Calculated properties

the reactant complex of the gas-phase oxidative addition NbHCp2 + N2H4 → NbH(NH2)2Cp2, triplet | ωB97X-D3(BJ) | S − ΣS(free reactants) at 298 K, 1 bar -130.9 J/(mol K) | Hirshfeld partial charge summed over the first reactant's atoms 0.04 e | net spin population on the first reactant fragment 1.96
WH<sub>3</sub>Br<sub>2</sub>···AlH<sub>2</sub>Br product complex formed by gas-phase ligand exchange between WH<sub>2</sub>Br<sub>3</sub> and AlH<sub>3</sub>, in the doublet electronic state | ωB97X-D3(BJ) | S − ΣS(free reactants) at 298 K, 1 bar -169.6 J/(mol K) | length of the additional W-Al bond between the two reactants 2.71 angstrom | W-Al MBO (additional reactant–reactant bond) 0.31 | length of the additional W-H bond between the two reactants 1.84 angstrom | W-H MBO (additional reactant–reactant bond) 0.47 | length of the additional Br-Al bond between the two reactants 2.32 angstrom
reactant complex of the gas-phase oxidative addition Rh(MeCp) + PH3 → RhH(MeCp)(PH2), 2S+1 = 3 | ωB97X-D3(BJ) | S − ΣS(free reactants) at 298 K, 1 bar -142.3 J/(mol K) | Hirshfeld partial charge summed over the first reactant's atoms -0.07 e | net spin population on the first reactant fragment 1.89
reactant complex of the gas-phase ligand exchange Pt(acac)2 + AlI3 → Pt(acac)I + Al(acac)I2, singlet; acac: acetylacetonate | ωB97X-D3(BJ) | S − ΣS(free reactants) at 298 K, 1 bar -180.6 J/(mol K) | Hirshfeld partial charge summed over the first reactant's atoms 0.37 e
the reactant complex of the gas-phase ligand exchange AlF3 + Si(CH3)3(N(CH3)2) → Al(N(CH3)2)F2 + SiF(CH3)3, singlet | ωB97X-D3(BJ) | S − ΣS(free reactants) at 298 K, 1 bar -187.2 J/(mol K) | Hirshfeld partial charge summed over the first reactant's atoms -0.39 e
reactant complex of the gas-phase protolysis Ir(CH2CHCHCH2)Cp + HCOOH → Ir(CH2CHCHCH2)(HCOO) + CpH, S = 0 | ωB97X-D3(BJ) | S − ΣS(free reactants) at 298 K, 1 bar -153.0 J/(mol K) | Hirshfeld partial charge summed over the first reactant's atoms 0.08 e
pre-reaction complex of the gas-phase protolysis Al(C<sub>2</sub>H<sub>5</sub>)<sub>3</sub> + CH<sub>3</sub>C(O)OH → Al(CH<sub>3</sub>C(O)O)(C<sub>2</sub>H<sub>5</sub>)<sub>2</sub> + C<sub>2</sub>H<sub>6</sub>, S = 0 | ωB97X-D3(BJ) | S − ΣS(free reactants) at 298 K, 1 bar -176.5 J/(mol K) | Hirshfeld partial charge summed over the first reactant's atoms -0.24 e
pre-reaction adduct of the vapor-phase abstraction Nb(N(CH<sub>3</sub>)<sub>2</sub>)5 + CH<sub>3</sub> → Nb(CH<sub>3</sub>NCH<sub>2</sub>)(N(CH<sub>3</sub>)<sub>2</sub>)4 + CH<sub>4</sub>, in the doublet electronic state | ωB97X-D3(BJ) | S − ΣS(free reactants) at 298 K, 1 bar -113.5 J/(mol K) | Hirshfeld partial charge summed over the first reactant's atoms -0.03 e | net spin population on the first reactant fragment 0.04